1. TiCo6Ge6 (P6/mmm), (11-22) surface, slab: large: RPBE adsorption energy of COOH calculated with the RPBE functional -1.48 eV, adsorption energy of HCOO calculated with the RPBE functional -1.73 eV, E_ads(COOH) − E_ads(HCOO) (RPBE) 0.24 eV
2. indium rhenium oxide (InReO4) (C2/c): r2SCAN density 5.76 g/cm³, cohesive energy E_c 5.13 eV/atom